Simulation summary

compound & symmetry & case & theory & remark & result \\
\hline
Lu3SiN & Cmcm & - & BLYP & doubtful: it includes the strain energy of another functional's geometry & formation energy -1.00 eV per atom \\
In3AlGaPAs4 & C2 & - & PBE0-1/3 & - & calculated smallest direct gap 2.139 eV \\
Ga4SbSe3 & I4/mmm & - & PBEsol & - & formation energy -0.31 eV per atom \\
In5N3As2 & I4/mmm & - & OFR2 & doubtful: it includes the strain energy of another functional's geometry & formation energy 0.28 eV per atom \\
YSc3Sb3Te & Imma & - & r²SCAN & - & formation energy -1.25 eV per atom \\
HfN (hafnium(III) nitride) & P6_3/mmc & -1.5% strain applied along the [0001] axis & MS-PBEl & - & density of states within about 0.2 eV of the Fermi level 0.236 states/eV per atom; energy relative to the unstrained cell 4.578 meV/atom; uniaxial stress, positive in tension -8.223 GPa \\
MnAl & Imma & spins ferromagnetic & optB86b-vdW & - & calculated band gap 0.00 eV \\
AgCo5Al6 & Cmmm & - & BEEF-vdW & - & net magnetic moment 0.20 μB per atom \\
NbO (niobium(II) oxide) & Pm-3m & - & PBEsol & - & density of states within about 0.2 eV of the Fermi level 0.373 states/eV per atom \\
CoSnBiSb & Pm & - & PBEsol & - & density of states within about 0.2 eV of the Fermi level 0.882 states/eV per atom; spin polarisation near the Fermi level -29.86 %; largest spin moment on one atom 0.942 μB \\
Rb3TcO4 & I-42m & +1% strain applied along the [100] axis & HLE17 & doubtful & hole mass (harmonic mean over directions) 9.281 m_e \\
Y2CoPt3Si4 & P-4m2 & - & r2SCAN+rVV10 & - & volume 16.5 Å³ per atom \\